Sb2Te3, Sb PKA, tetradymite structure, 6-fold coordinated by Te, 140-atom supercell at 0 K, r2SCAN+rVV10 lattice constants, recoil ~3° from [0001] and 53° from a bond direction, impact parameter 2.2 Å with the Te atom 4.8 Å ahead, single trajectory at 4.38 eV recoil energy; r²SCAN molecular dynamics; time of maximum potential energy 172.1 fs; PKA displacement at the potential energy maximum 2.07 Å; minimum Sb–Sb distance reached in the cell 3.47 Å; Sb–Te distance of closest approach in the simulation cell 2.58 Å; minimum Te–Te distance reached in the cell 2.94 Å
GaSb (F-43m), Sb PKA, E_PKA = 8.29 eV, single run, coordination 4 Ga, 144-atom box, 0 K, recoil angle ≈3° to [-1-1-1] and 3° to a PKA-to-neighbor bond vector, impact parameter b = 0.1 Å for Ga 2.6 Å ahead; r²SCAN molecular dynamics; time of maximum potential energy 187.9 fs; PKA displacement at the potential energy maximum 0.65 Å; minimum Ga–Ga distance reached in the cell 2.69 Å; Ga–Sb distance of closest approach in the simulation cell 2.01 Å; minimum Sb–Sb distance reached in the cell 3.33 Å